amorphous InGaZnO4, O atom (bonded to 2 In and 1 Ga; 2.61 Å from the defect) at interstitial H (charge -1; as H on metal; nearest metals Ga at 1.6 Å, In at 2.1 Å, In at 2.7 Å, Zn at 3.3 Å and In at 3.4 Å) by LAK on r²SCAN geometries (remark: such values missed their lab check; a learned potential made the glass; usually not the lowest form at this charge) => C_Q(¹⁷O) 3.75 MHz